Simulation summary

formula; system; functional; remark; result
α-cristobalite SiO2(101) with 4.9 single silanols per nm²; "reaction O-Co(C5H5)* + HCOOH → O-Co(O2CH)* + CpH (co-reactant's ligand exchange; following O-H* + CoCp2 → O-Co(C5H5)* + CpH; the grafted Co is bonded to one O and one OH of the surface), 1.63 nm² cell"; RPBE//r²SCAN+rVV10; "r2SCAN+rVV10 missed its lab check on barriers; a lower path may exist; a spin crossing wasn't calculated; its electronic state is in doubt; the reference surface isn't in its lowest form"; "Ea from the adsorbed state 0.86 eV; ΔETS with reactants at infinite separation as reference 0.40 eV; effective energy barrier including the desorption step (largest climb from any state to any later state) 0.86 eV"
otherwise H-saturated Ge(001)(2×1); reaction GeH3SiH3(g) → GeH2SiH3* + H* (dissociative adsorption) at the two atoms of one dimer (bare Ge and bare Ge), 2.56 nm² surface cell; RPBE//r²SCAN+rVV10; r2SCAN+rVV10 missed its lab check on barriers; "Ea from the adsorbed state 0.38 eV; ΔETS with reactants at infinite separation as reference 0.62 eV; reverse barrier 1.60 eV; overall barrier height, largest energy difference between any state and a later, higher one 0.62 eV"